r²SCAN+rVV10 run on restructured bare (001) surface of monoclinic HfO2 following exchange of 2.8 oxygen atoms per nm² for 2 F apiece, simulation cell with a 1.05 nm² cross-section parallel to the surface finished: valence band maximum of the slab's upper half relative to vacuum = -7.95 eV, E_CBM − E_vac for the slab's top half = -3.10 eV